First-principles data

Calculations on GaAgMgCa [#216] with r2SCAN yield a density of electronic states g(E) within roughly 0.4 eV on either side of the Fermi level of 0.414 states/eV per atom.
Calculations on As on the Ge site in GeSb4Se4 [#164] (1 in 4) with HSE06 yield a theoretical HOMO-LUMO gap of 0.000 eV.
With WC, we obtain for a neutral N monovacancy in Al8NP7 [#115] (64-atom cell, from the pure elements) (remark: doubtful: it includes the strain energy of another functional's geometry) an E_form of 4.75 eV.
With vdW-DF2, we obtain for the (100) surface of Rb2NiCl5 [I4mm] (17.6 Å film) a net spin moment of 0.12 μ_B/atom.
Calculations on VTi2HfO8 [#71] with PBEsol yield a ΔHf of -3.00 eV per atom.
Calculations on a freestanding sheet of PH4Br [#129] (3 layers) with HISS yield a theoretical electronic band gap of 5.03 eV.
Calculations on Co on the Ni site in CuNiSr2Sb2 [#187] (1 in 4) with AM05 yield a near-EF spin polarization of -22.95 %, a total magnetic moment per cell of 1.482 Bohr magnetons and a largest on-site spin moment of 1.286 Bohr magnetons.
With HSE06, we obtain for NiRhNb(1 0 0) surface [#38] (17.3 Å film) (remark: doubtful: it includes the strain energy of another functional's geometry) a surface energy γ of 2.47 J/m².
With r2SCAN, we obtain for Sn6Au3Ni2Co(1 0 0) surface [#12] (19.0 Å film) a mean NN distance of 2.603 Å, a separation of the film's two opposite outermost atomic planes of 18.11 Å and a shortest interatomic distance d_min of 2.514 Å.
With HSE06, we obtain for a neutral Ga monovacancy (9-fold site) in Ga5RhZr3 [#157] (27-atom cell, from the pure elements) (remark: doubtful: it includes the strain energy of another functional's geometry) an E_form of 1.81 eV.
Calculations on CuZrGe(0 0 1) surface [#129] (13.3 Å film) with r2SCAN yield a mean NN distance of 2.593 Å, a separation of the film's two opposite outermost atomic planes of 10.81 Å and a shortest interatomic distance d_min of 2.458 Å.
With HISS, we obtain for the (100) surface of Ti2Co2Cu [P4/mbm] (10.0 Å film) (remark: doubtful: it includes the strain energy of another functional's geometry) a surface energy γ of 2.43 J/m².
Calculations on PdPt4Fe [#123] with EAM (force field) yield a bulk elastic modulus of 250 GPa.
Calculations on a neutral N monovacancy (site 2 of 3) in CuBaK2N6O12 [#69] (44-atom cell) with PBEsol+DMFT yield a maximum PM-phase persistent d-shell moment of 0.262 Bohr magnetons and a max. d-shell μ_inst of 0.565 Bohr magnetons.
Calculations on the (100) surface of Ti4Nb2CN5 [C2/m] (13.6 Å film) with r2SCAN yield a mean NN distance of 2.090 Å, a separation of the film's two opposite outermost atomic planes of 12.18 Å and a shortest interatomic distance d_min of 1.996 Å.
Calculations on IrCrTi2 [#123] with HSE06 yield a mean atomic volume of 14.0 Å³ per atom.
With SCAN+rVV10, we obtain for a neutral K monovacancy (site 1 of 2) in FeKSSe [#3] (48-atom cell, from the pure elements) (remark: doubtful: it includes the strain energy of another functional's geometry) an E_form of 3.42 eV.
With PBEsol, we obtain for vanadium on the Cd site (site 3 of 4) in Cd2MgSTe2 [#8] (1 in 12) (remark: doubtful: the moment doesn't fit the electron count, so bands are partly filled on this k-mesh) a total magnetic moment per cell of 2.75 Bohr magnetons and a largest on-site spin moment of 2.363 Bohr magnetons.
Calculations on Ruddlesden-Popper Mn2Sr3O7 with r²SCAN+rVV10 (remark: not the ground state) yield a largest on-site spin moment of 2.557 Bohr magnetons.
Calculations on Cd3MgS2Se2(11-20) surface [#160] (8.4 Å film) with r²SCAN+D3(BJ)-ATM (remark: doubtful: it includes the strain energy of another functional's geometry) yield a surface energy γ of 0.51 J/m².
With HSE06, we obtain for Co on the Si site in pyrite-type SiN2 (1 in 16) a substitutional energy of 3.28 eV.
Calculations on GaKH2 [#63] with HISS yield an electron effective mass of 0.16 m_0.
Calculations on Ti on the Sb site in KSbO3 [#227] (1 in 8) with r2SCAN yield a unit cell dimension a of 10.49 Å, an average bond length at the dopant site (6 nearest neighbors) of 1.967 Å and a per-atom volume change ΔV/V0 of -0.067 %.
Calculations on Hf2TiTe6 [P-31m] with HSE06+D3(BJ) (remark: doubtful: it includes the strain energy of another functional's geometry) yield a ΔHf of -0.89 eV per atom.